Computed values

| Crystal | Symmetry | System | Theory | Remark | Result |
|---|---|---|---|---|---|
| amorphous HfO2 with 6.7 OH per nm² | - | reaction O-H* + InMe3 → O-InMe2* + CH4 (first ligand exchange), 1.19 nm² cell | HSE06-D3(BJ)//r2SCAN+rVV10 | one patch of a glass that a learned potential made | slab LUMO energy relative to vacuum after the reaction step (any gaseous product removed) -1.22 eV |
| zinc-blende gallium arsenide | F4̄3m, #216 | Co_Ga defect, charge -1, spin 3/2, about Td symmetry, nucleus: Co with 4 As at 2.42 Å, part of the defect and with the most spin | DD-PBE0 on HSE06 geometries | - | integrated spin magnetization in the atom's Voronoi volume 2.327 electrons |
| ordered In₀.₅Al₀.₅P | P4̄m2, #115 | Ag_Al defect | DD-RSH-CAM | - | ZPL (e⁻ capture at q = -1) 1.34 eV; Franck–Condon relaxation energy on electron trapping by the -1 charge state 0.14 eV; average vibrational quantum for electron capture by a centre of charge -1 31 meV; Huang–Rhys factor (lower bound) for electron capture in the -1 charge state 4.4; classical barrier for nonradiative electron capture in the -1 charge state 2.63 eV; luminescence peak if a centre of charge -1 captures an electron radiatively 1.20 eV |
| gaseous SnCl4(NCMe) | - | name: (acetonitrile)tetrachlorotin | binary-encounter-Bethe (BEB) theory on G0W0 levels//ωB97X-D3(BJ) | this method missed its lab check | σ_max (total electron-impact ionization) 23.7 Å² |